Calculated properties

At the r2SCAN+rVV10 level, ordered CaYAsSe₀.₅S₀.₅ (I4/mmm) shows a volume of 24.4 Å³/atom. According to r2SCAN meta-GGA, Hf2SiSe2 (R-3m) has a net spin moment of 0.00 μB/atom. At the r2SCAN meta-GGA level, KTi5O8 (Cm) shows a formation energy of -2.99 eV/atom. According to r2SCAN meta-GGA, a (100) slab of Sc₂CO (Fd3̄m) has a r2SCAN molecular adsorption energy of NH₃ of -0.78 eV.